Simulation summary

We ran HSE on the neutral point defect Va_V in tetragonal V2AlO4 (space group I41/amd, #141) (28-atom simulation cell) and found that its net spin magnetisation per cell is 1 Bohr magnetons and its max. atomic spin moment ms is 1.933 Bohr magnetons.
When the point defect In_Si (4-fold site) in orthorhombic Ge3Si3N8 (space group Imm2, #44) (on 1 of 6 sublattice sites) is calculated with PBE+D3(BJ) (remark: doubtful), the net spin magnetisation per cell is 0.007 Bohr magnetons and the max. atomic spin moment ms is 0.001 Bohr magnetons.
We ran GGA-PBE on a neutral Cs vacancy (4-fold site) in Cs2Se (space group Pnma) (24-atom cell) (remark: doubtful: the moment doesn't fit the electron count, so bands are partly filled on this k-mesh) and found that its net spin magnetisation per cell is 0.578 Bohr magnetons and its max. atomic spin moment ms is 0.060 Bohr magnetons.
When the neutral point defect N_i in monoclinic Sc3InGaN5 (space group Cm, #8) (30-atom simulation cell) is calculated with DFT-LDA, the net spin magnetisation per cell is 1 Bohr magnetons and the max. atomic spin moment ms is 0.384 Bohr magnetons.
When a neutral Cr vacancy in MnCr2O4 (space group I41md) (28-atom cell) is calculated with GGA-PBEsol (remark: doubtful: the moment doesn't fit the electron count, so bands are partly filled on this k-mesh), the net spin magnetisation per cell is 1.492 Bohr magnetons and the max. atomic spin moment ms is 4.127 Bohr magnetons.
We ran PBE0 on the point defect P_C in 2H-SiC (on 1 of 24 sublattice sites) (remark: doubtful) and found that its net spin magnetisation per cell is 0.249 Bohr magnetons and its max. atomic spin moment ms is 0.003 Bohr magnetons.
When the neutral point defect Bi_Te (site 2 of 7) in trigonal GeBi3SbTe7 (space group P3m1, #156) (36-atom simulation cell) is calculated with r2SCAN+rVV10 (remark: doubtful: the moment doesn't fit the electron count, so bands are partly filled on this k-mesh), the net spin magnetisation per cell is 0.557 Bohr magnetons and the max. atomic spin moment ms is 0.079 Bohr magnetons.
We ran HSE on the point defect Te_As in tetragonal Al2SbAs (space group P-4m2, #115) (on 1 of 8 sublattice sites) (remark: doubtful) and found that its net spin magnetisation per cell is 0.000 Bohr magnetons and its max. atomic spin moment ms is 0.000 Bohr magnetons.
When the neutral point defect H_i in trigonal K2RhF6 (space group P-3m1, #164) (27-atom simulation cell) is calculated with HSE, the net spin magnetisation per cell is 2 Bohr magnetons and the max. atomic spin moment ms is 0.624 Bohr magnetons.
When the neutral point defect Vac_Ge in trigonal GeSi5 (space group P3m1, #156) (24-atom simulation cell) is calculated with HSE (remark: doubtful), the net spin magnetisation per cell is 0.500 Bohr magnetons and the max. atomic spin moment ms is 0.109 Bohr magnetons.
When a neutral Cl vacancy (site 1 of 3) in Na6Cl5Br (space group C2/m) (36-atom cell) is calculated with RPBE, the net spin magnetisation per cell is 1.002 Bohr magnetons and the max. atomic spin moment ms is 0.013 Bohr magnetons.
We ran GGA-PBEsol on the neutral point defect Ta_Li in ferroelectric LiTaO3 (space group R3c, #161) (40-atom simulation cell) and found that its net spin magnetisation per cell is 2 Bohr magnetons.
We ran r²SCAN on the point defect Mn_Li (site 1 of 2) in beta-Li3PO4 (space group Pmn21, #31) (8.33% Mn substitution) and found that its net spin magnetisation per cell is 4 Bohr magnetons and its max. atomic spin moment ms is 3.929 Bohr magnetons.
We ran GGA-PBEsol on the point defect C_N (site 4 of 6) in trigonal Y3ScIn4Al4N12 (space group P3m1, #156) (on 1 of 12 sublattice sites) (remark: doubtful) and found that its net spin magnetisation per cell is 0.458 Bohr magnetons and its max. atomic spin moment ms is 0.155 Bohr magnetons.
We ran GGA-PBEsol on the neutral point defect Vac_Al in trigonal Ga3AlP3As (space group P3m1, #156) (32-atom simulation cell) (remark: doubtful: the moment doesn't fit the electron count, so bands are partly filled on this k-mesh) and found that its net spin magnetisation per cell is 0.668 Bohr magnetons and its max. atomic spin moment ms is 0.134 Bohr magnetons.
We ran r²SCAN on the neutral point defect Vac_Ge (site 3 of 5) in monoclinic Ge5SiN8 (space group Pm, #6) (28-atom simulation cell) and found that its net spin magnetisation per cell is 4 Bohr magnetons.
We ran r2SCAN+rVV10 on a neutral O interstitial in rhodochrosite (MnCO3) (space group R-3c) (40-atom cell) and found that its net spin magnetisation per cell is 0.000 Bohr magnetons and its max. atomic spin moment ms is 4.238 Bohr magnetons.
When the point defect Si_Al (site 1 of 2) in rhombohedral Al4C3 (on 1 of 16 sublattice sites) is calculated with HSE (remark: doubtful), the net spin magnetisation per cell is 0.001 Bohr magnetons and the max. atomic spin moment ms is 0.000 Bohr magnetons.
We ran revPBE on the neutral point defect Vac_Al in trigonal ScInAlN3 (space group P3m1, #156) (24-atom simulation cell) (remark: doubtful: the moment doesn't fit the electron count, so bands are partly filled on this k-mesh) and found that its net spin magnetisation per cell is 1.542 Bohr magnetons and its max. atomic spin moment ms is 0.383 Bohr magnetons.
We ran r2SCAN+D3(BJ) on Si substituting for Ga (site 1 of 2) in GaSe (space group P-6m2) (1 in 16) (remark: doubtful: the moment doesn't fit the electron count, so bands are partly filled on this k-mesh) and found that its net spin magnetisation per cell is 0.771 Bohr magnetons and its max. atomic spin moment ms is 0.067 Bohr magnetons.
We ran GGA-PBEsol on the point defect Pb_Ga (site 3 of 3) in trigonal Ga3Al3P2As4 (space group P3m1, #156) (on 1 of 9 sublattice sites) (remark: doubtful) and found that its net spin magnetisation per cell is 0.250 Bohr magnetons and its max. atomic spin moment ms is 0.030 Bohr magnetons.
When the point defect Ge_Al in tetragonal CaLaAlO4 (space group I4mm, #107) (on 1 of 5 sublattice sites) is calculated with GGA-PBEsol (remark: doubtful), the net spin magnetisation per cell is 0.108 Bohr magnetons and the max. atomic spin moment ms is 0.012 Bohr magnetons.
When the point defect Cl_S (site 3 of 4) in orthorhombic VW2NbS8 (space group Pmm2, #25) (on 1 of 16 sublattice sites) is calculated with vdW-DF (remark: doubtful), the net spin magnetisation per cell is 1.523 Bohr magnetons and the max. atomic spin moment ms is 0.580 Bohr magnetons.
When the point defect Si_Bi (site 2 of 2) in monoclinic Bi2VAsO8 (space group C2, #5) (on 1 of 4 sublattice sites) is calculated with GGA-PBEsol (remark: doubtful), the net spin magnetisation per cell is 0.333 Bohr magnetons and the max. atomic spin moment ms is 0.063 Bohr magnetons.